Computed values

1. tin(II) methylphosphonate in P2_1/c, No. 14: r2SCAN+rVV10 average net Bader charge per Sn atom 1.49 e, average net Bader charge per H atom 0.06 e, average net Bader charge per C atom -0.77 e, average net Bader charge per P atom 3.68 e, average net Bader charge per O atom -1.53 e
2. As4FeLa4O4Ru3 in P-4m2, No. 115: DFT-r2SCAN lanthanum 5d occupation number per atom 1.4, occupied La 5d band centre relative to EF -4.23 eV, lanthanum 4f occupation number per atom 0.2, occupied La 4f band centre relative to EF -3.38 eV, iron 3d occupation number per atom 6.7, occupied Fe 3d band centre relative to EF -2.76 eV
3. Sc3Mg in P4/mmm: DFT-r2SCAN resistivity–mean free path product along the worst axis 26.1 ×10⁻¹⁶ Ω m², charge-current spin polarization Pj -37 %
4. InLa3Zn2 in P4/mmm, No. 123: DFT-r2SCAN shear modulus 23.7 GPa, elastic modulus 61.2 GPa, Poisson ratio 0.29, density 6.56 g cm⁻³, bulk modulus 49.3 GPa, universal elastic anisotropy (AU) 1.2
5. actinium(III) oxide in P-3m1, No. 164: DFT-HSE06 calculated band gap 4.9 eV
6. CuLi2Se4Ta in P-42m, No. 111: r2SCAN+rVV10 shifted to the HSE06 gap static refractive index n(0) 2.21, electronic contribution to the dielectric constant 4.90, refractive index at 589 nm 2.35, static electronic birefringence 0.153, birefringence at 589 nm 0.191, Abbe number Vd 11
7. Ag2AlSr8 in Cm, No. 8: DFT-r2SCAN formation energy -0.1 eV per atom
8. Al5MgPt in P4/mmm, No. 123: DFT-r2SCAN width of the energy range where the principal components of Re ε differ in sign 0.00 eV, ⟨ε2^inter⟩ (800–2500 nm) 56
9. Y3Cu7Zn2 in R-3m: DFT-r2SCAN yttrium 4d occupation number per atom 2.4, occupied Y 4d band centre relative to EF -2.28 eV, copper 3d occupation number per atom 9.7, occupied Cu 3d band centre relative to EF -3.24 eV, zinc 3d occupation number per atom 10, occupied Zn 3d band centre relative to EF -7.58 eV
10. Ge3La5N9 in Aea2, No. 41: r2SCAN shifted to the HSE06 gap na(589 nm) 2.67, refractive index along the b axis at 589 nm 2.69, refractive index n in the crystallographic c direction at λ = 589 nm 2.60
11. Tb2O2Se in P-3m1: r2SCAN shifted to the HSE06 gap static refractive index n(0) 2.25, electronic contribution to the dielectric constant 5.06, refractive index at 589 nm 2.32, static electronic birefringence 0.035, birefringence at 589 nm 0.035, Abbe number Vd 24
12. F12RaSb2 in C2, No. 5: r2SCAN+rVV10 Vzz at the Ra nucleus 7.28 ×10²¹ V/m², radium electric field gradient (EFG) asymmetry parameter 0.80, Vzz at the Sb nucleus 2.19 ×10²¹ V/m², antimony electric field gradient (EFG) asymmetry parameter 0.78, magnitude of the Sb quadrupole coupling constant 28.8 MHz, maximum antimony nuclear quadrupole resonance (NQR) frequency 7.90 MHz
13. Ca3Ga2Zn in Cmmm, No. 65: DFT-r2SCAN average net Bader charge per Ca atom 1.30 e, average net Bader charge per Zn atom -1.16 e, average net Bader charge per Ga atom -1.37 e
14. Tb4PtGa12 in Im-3m: DFT-r2SCAN unscreened Drude plasma frequency ħω_p 3.65 eV, lowest plasmon excitation energy 14.52 eV, plasmonic quality factor −ε1/ε2 at 633 nm 0.16, total solar absorptance of an opaque surface 35 %, visible light transmittance of a 10 nm film 16 %, ⟨ε2^inter⟩ (800–2500 nm) 58
15. In5SiSr5 in P-6m2, No. 187: DFT-r2SCAN formation energy -0.4 eV per atom
16. Au4In3Sr2Zn in P-4m2, No. 115: DFT-r2SCAN R(450 nm) 68 %, R(550 nm) 70 %, R(633 nm) 72 %, R(650 nm) 72 %
17. AlCaCu in Pbcm, No. 57: DFT-r2SCAN copper 3d occupation number per atom 9.8, occupied Cu 3d band centre relative to EF -3.45 eV, aluminum 3p occupation number per atom 2.9, occupied Al 3p band centre relative to EF -2.79 eV
18. C15H10N2S in P-1, No. 2: r2SCAN + SOC VB spin splitting 0.00 meV, linear-in-k valence-band spin-splitting parameter 0.00 eV Å, energy separation of the spin-split conduction bands 0.00 meV, SOC-induced spin-splitting parameter α (conduction band) 0.00 eV Å
19. CoRhAs in P4/nmm: DFT-r2SCAN paramagnetic Curie–Weiss temperature 18 K
20. PdPt14Ti in P4/mmm, No. 123: DFT-r2SCAN formation energy -0.3 eV per atom
21. Mg14SbZn in Amm2, No. 38: DFT-r2SCAN density of states at the Fermi level with spin-orbit coupling 0.36 per eV per atom
22. C3H9ClOPdS in P2_1/c, No. 14: DFT-HSE06 calculated smallest direct gap 4.15 eV, bandgap calculated with spin–orbit coupling (SOC) 4.13 eV
23. TiFeCoZn in Pmmm: DFT-r2SCAN net magnetic moment μ 0.0 μ_B/atom
24. CoS8Zr4 in C2/m, No. 12: DFT-r2SCAN cobalt 3d occupation number per atom 7.7, occupied Co 3d band centre relative to EF -2.07 eV, zirconium 4d occupation number per atom 2.7, sulfur 3p occupation number per atom 4.6, occupied S 3p band centre relative to EF -4.03 eV